W, (111) surface, film 12.9 angstroms in thickness | RPBE | density of states within about 0.2 eV of the Fermi energy 0.615 states/eV per atom
PtNiSi2, (010) film, about 11 Å thick (on the ordered crystal's own axes), with Al for the outermost Si | vdW-DF-cx | density of states within about 0.2 eV of the Fermi energy 0.448 states/eV per atom
TiMoN2 [P-6m2], (11-20) surface, 5.7 Å film | DFT (PBEsol) | density of states within about 0.2 eV of the Fermi energy 0.733 states/eV per atom
NiFe, (101) film, about 10 Å thick ({111} on the underlying cubic axes), with Al for the outermost Fe | r2SCAN meta-GGA | density of states within about 0.2 eV of the Fermi energy 0.519 states/eV per atom | spin polarisation near the Fermi level -37.35 % | maximum site-projected spin moment 3.009 μB
delafossite PdCoO2, (11-20) surface, film 4.3 angstroms in thickness | DFT (PBE) | density of states within about 0.2 eV of the Fermi energy 0.893 states/eV per atom
TaSnS4 [P2/m], sheet, 1 layer | PBE+D3(BJ) | density of states within about 0.2 eV of the Fermi energy 0.427 states/eV per atom
hcp Cd | DFT (PBEsol) | density of states within about 0.2 eV of the Fermi energy 0.265 states/eV per atom | mean carrier speed at the Fermi energy 12.09 10⁵ m/s
SnCuO2 [P4mm], freestanding sheet, 2 layers thick | DFT-LDA (remark: doubtful) | density of states within about 0.2 eV of the Fermi energy 0.410 states/eV per atom
TiPtSi2, (010) film, about 11 Å thick (on the ordered crystal's own axes), with Al for the outermost Si | rVV10 | density of states within about 0.2 eV of the Fermi energy 0.750 states/eV per atom
Ag2CuSn [Pmn21] | DFT-LDA | density of states within about 0.2 eV of the Fermi energy 0.260 states/eV per atom
PtSeTe [P3m1], (11-20) surface, film 11.8 angstroms in thickness | DFT-LDA | density of states within about 0.2 eV of the Fermi energy 0.420 states/eV per atom
IrCu [P-6m2], (11-20) surface, film 8.0 angstroms in thickness | DFT (PBE) | density of states within about 0.2 eV of the Fermi energy 1.106 states/eV per atom
hcp Cu [P63/mmc], (11-20) surface, 7.7 Å film | DFT (PBEsol) | density of states within about 0.2 eV of the Fermi energy 0.354 states/eV per atom
Fe2PCl [P4mm], sheet, 4 layers | DFT-LDA (remark: doubtful) | density of states within about 0.2 eV of the Fermi energy 0.754 states/eV per atom
Mn3Ge [Pm-3m], (111) surface, film 8.3 angstroms in thickness | DFT (PBEsol) | density of states within about 0.2 eV of the Fermi energy 1.284 states/eV per atom | spin polarisation near the Fermi level 9.09 % | maximum site-projected spin moment 2.139 μB
1T-VTe2 [P-3m1] | PBE+D3(BJ) | density of states within about 0.2 eV of the Fermi energy 0.666 states/eV per atom | mean carrier speed at the Fermi energy 3.245 10⁵ m/s | spin polarisation near the Fermi level 3.96 % | maximum site-projected spin moment 0.742 μB
NbTiN2 [P3m1], (11-20) surface, film 4.8 angstroms in thickness | r2SCAN meta-GGA (remark: doubtful) | density of states within about 0.2 eV of the Fermi energy 0.201 states/eV per atom
Ti2GaSi, (010) film, about 10 Å thick (on the ordered crystal's own axes) | DFT (PBE) (remark: doubtful: a missing or small moment may come from starting with too little spin, or none) | density of states within about 0.2 eV of the Fermi energy 1.088 states/eV per atom
SiAl2 [P-3m1], (10-10) surface, 12.3 Å film | PBE+D3 | density of states within about 0.2 eV of the Fermi energy 0.457 states/eV per atom
TaC [P63/mmc], (11-20) surface, film 7.4 angstroms in thickness | DFT (PBE) | density of states within about 0.2 eV of the Fermi energy 0.549 states/eV per atom
NbWSi4 [P21/m], (010) surface, film 6.9 angstroms in thickness | DFT (PBE) | density of states within about 0.2 eV of the Fermi energy 0.652 states/eV per atom
WMo2, film, in (110) orientation,, ~9 Å thick, outermost Mo replaced by Nb | DFT-LDA | density of states within about 0.2 eV of the Fermi energy 0.792 states/eV per atom
ordered Hf0.8Zr0.2C [C2/m], (110) surface, film 9.3 angstroms in thickness | DFT (PBE) | density of states within about 0.2 eV of the Fermi energy 0.231 states/eV per atom
SrPtGe3 [I4mm], (100) surface, 9.0 Å film | DFT (PBEsol) (remark: doubtful) | density of states within about 0.2 eV of the Fermi energy 0.353 states/eV per atom
L12 PdNi3 [Pm-3m] | AM05 | density of states within about 0.2 eV of the Fermi energy 1.776 states/eV per atom | mean carrier speed at the Fermi energy 2.495 10⁵ m/s | spin polarisation near the Fermi level -79.18 % | maximum site-projected spin moment 0.716 μB
LaRu2P2 [I4/mmm], (101) surface, film 3.8 angstroms in thickness | r2SCAN meta-GGA | density of states within about 0.2 eV of the Fermi energy 1.141 states/eV per atom
CSi3 [P3m1] | DFT-LDA | density of states within about 0.2 eV of the Fermi energy 0.211 states/eV per atom | mean carrier speed at the Fermi energy 4.979 10⁵ m/s
InBi [F-43m] | DFT (PBE) (remark: doubtful) | density of states within about 0.2 eV of the Fermi energy 0.091 states/eV per atom
TaMoN2 [P-3m1], (10-10) surface, film 7.5 angstroms in thickness | DFT (PBEsol) | density of states within about 0.2 eV of the Fermi energy 0.419 states/eV per atom
TiWN2 [P-6m2], (11-20) surface, film 4.3 angstroms in thickness | DFT (PBE) | density of states within about 0.2 eV of the Fermi energy 0.788 states/eV per atom
delta′-NbN [P63/mmc], (10-10) surface, film 7.8 angstroms in thickness | DFT (PBE) | density of states within about 0.2 eV of the Fermi energy 0.469 states/eV per atom
CaLaCd2 [Fm-3m], (110) surface, film 8.1 angstroms in thickness | DFT (PBEsol) | density of states within about 0.2 eV of the Fermi energy 1.003 states/eV per atom